DFT results

At the HSEsol level, UNi4In [F-43m] (remark: doubtful) shows a spin polarisation near the Fermi level of 15.05 % and a largest spin moment on one atom of 1.835 μB.

According to HSE, the (001) surface of CuMnPt3 [Cmcm] (7.7 Å film) (remark: not the ground state; doubtful: it includes the strain energy of another functional's geometry) has a surface energy of 1.85 J/m2.

At the r²SCAN level, a V(Cu)^{0} center (site 2 of 3) in copper(III) oxide [Cmmm] (30-atom cell) shows a density of states within about 0.4 eV of the Fermi level of 0.372 states/eV per atom, a spin polarisation near the Fermi level of -8.58 %, a net spin moment of the cell of 9.07 μB and a largest spin moment on one atom of 0.726 μB.

At the r²SCAN level, a P(In)^{0} center (site 4 of 7) in AlAs7In7P [Pmm2] (32-atom cell, from the pure elements) (remark: doubtful: it includes the strain energy of another functional's geometry) shows a formation energy of 2.62 eV.

According to GGA-PBEsol, a C(N) center (site 1 of 4) in HfN7Zr6 [I4/mmm] (14.3% C) has a density of states within about 0.4 eV of the Fermi level of 0.297 states/eV per atom.

According to HSE06+D3(BJ), Sb2Se2Te3 [Cm] (remark: doubtful: the cell and its end members may not have kept one structure) has an energy of mixing from Sb2Te5 and Sb2Se5 in the C2/m structure of 27.75 meV/atom.

At the GGA-PBEsol level, the (0001) surface of PtCu3 [P63/mmc] (6.3 Å film) shows a work function of 5.24 eV.

According to rVV10, an Y(Zr) center in ordered Zr0.5Ti0.5Te2 [P2/m] (1 in 4) has a density of states within about 0.4 eV of the Fermi level of 0.411 states/eV per atom.

According to GGA-PBEsol, a Ba(K) center in CdCsKPb [Ama2] (25% Ba) has a calculated gap between filled and empty levels of 0.000 eV and a calculated widest gap near the Fermi level of 0.233 eV.

At the vdW-DF2 level, TiRuAl2 [F-43m] shows a calculated band gap of 0.28 eV.

According to GGA-PBEsol, a V(Co)^{0} center in CCoLa [P42/mmc] (24-atom cell) has a density of states within about 0.4 eV of the Fermi level of 0.669 states/eV per atom.

According to HSE06+D3(BJ), Se4TeZr [C2/m] has a calculated widest gap near the Fermi level of 0.959 eV and a calculated gap between filled and empty levels of 0.959 eV.

At the GGA-PBEsol level, a (100) film of IrCuZnGa (about 10 Å thick, with Ag for the outermost Cu) (remark: doubtful) shows a density of states within about 0.2 eV of the Fermi level of 0.414 states/eV per atom.

According to PET-MAD-S 1.6 (machine-learned potential), a Bi(Ge) center in copper germanium selenide [P31m] (1 in 6) has a substitution energy of 0.16 eV.

According to SOGGA, a Ti(Hg) center in Cu2HgSnTe4 [I-42m] (1 in 4) has a calculated gap between filled and empty levels of 0.000 eV.

According to BEEF-vdW, a W(Ta) center in RhTaZr2 [P4/mmm] (1 in 8) has a density of states within about 0.4 eV of the Fermi level of 0.859 states/eV per atom.